DFT results

Q: What does DFT-HSE06 give for the Li_{i} defect in Mg1 Se2 Zn1 in #115 (ordered alloy, chemical potentials referenced to the elemental phases) (remark: a lower state may be missing; not checked against measurements)?
A: The formation energy with the Fermi level at midgap is -1.20 eV, the thermodynamically stable charge state at EF = E_VBM + Eg/2 is 1 e and the E_f(q = +1, EF = E_VBM) is -2.67 eV.

Task: estimate the optB86b-vdW on r2SCAN geometries result for the Sc_{Ir} defect in iridium dioxide in #136 (Δμi ≤ 0 and vacancy E_f ≥ 0 as the only bounds on the rich limits, no limits from other compounds) (remark: not checked against measurements).
Answer: Sc impurity formation energy in the Ir-rich limit, referenced to bulk Sc -6.67 eV and Sc impurity formation energy in the O-rich limit, referenced to bulk Sc -9.51 eV

Q: What does PBEsol ΔSCF on r2SCAN+rVV10 geometries give for a Hf atom (bonded to 4 N, and to O of the surface) of intact adsorbed Hf(NMe2)4 on amorphous Si2N2O surface bearing 1.7 NH2, 3.4 OH and 3.4 NH nm⁻² (adsorbed at a surface density of 0.85 × 10¹⁴ per cm²) (remark: not checked against measurements; one small patch, and a learned potential made the glass; the surface is metastable, as it has a lower form; less sure for a transition metal in a compound)?
A: The Hf 4f7/2 CLS (reference: Hf bonded to 4 N in gas-phase TDMAHf) is 0.04 eV.

Q: What does DFT-r2SCAN give for Zr_Si at the 60° perfect dislocation in silicon in #227 (Burgers vector 1/2⟨110⟩, line along ⟨110⟩, glide plane (111), core structure: glide set, with a 5/7 ring and its core atoms paired along the line, one defect per 15.4 Å of line)?
A: The distance between zirconium and its closest atom in the bulk, charge 0 is 2.54 Å, the Lowdin charge of Zr, bulk defect in charge state 0 is 0.62 e and the bulk defect relaxation volume (q = 0) is 6.6 Å³.

Task: estimate the RPBE + defect scattering theory result for off-center C_W in tungsten disilicide in #139 (remark: not checked against measurements; only the initial slope, as a whole at.% may add far less).
Answer: Δρ0,avg/c in the dilute limit 148 μΩ cm per at.%

Q: What does r2SCAN+rVV10//rev-vdW-DF2 give for Rh(CH2CHCH2) adsorbed on Rh(100) (remark: the same calculation in rev-vdW-DF2 missed its lab check)?
A: The formation energy E_f with respect to solid rhodium and gaseous CH4 and H2 is 2.53 eV.

Task: estimate the PBEsol on rescaled r2SCAN geometries result for a free-standing 1.18 nm thick (001) film of W2N in I41/amd (18 atomic layers, both faces W-terminated and cut 0.14 Å above the next N layer, 300 K, current along the more conductive in-plane <100> axis) (remark: not checked against measurements).
Answer: ballistic conductance per unit width for a Fermi level shift of -0.2 eV 11.4 G₀/nm, ballistic conductance per unit width for a Fermi level shift of -0.1 eV 13.0 G₀/nm, ballistic conductance per unit width for a Fermi level shift of +0.1 eV 12.2 G₀/nm and ballistic conductance per unit width for a Fermi level shift of +0.2 eV 11.8 G₀/nm

Task: estimate the DFT-HSE06 result for an As vacancy in the interface region of Al2O3 on As-terminated GaAs(001) (6.5 Å into the GaAs from interface 1, the upper As-terminated (001) face of GaAs against Al2O3, at a site bonded to 4 Ga) (remark: one site in one model; a metastable level; this method missed its lab check).
Answer: vertical trap level above EV of GaAs, charge state +1 → 0 1.14 eV, lattice relaxation energy following the vertical +1 → 0 transition 0.39 eV, vertical trap level above EV of GaAs, charge state 0 → +1 0.34 eV, lattice relaxation energy following the vertical 0 → +1 transition 0.41 eV and mass-weighted distortion ΔQ (+1/0) 6.0 amu^½ Å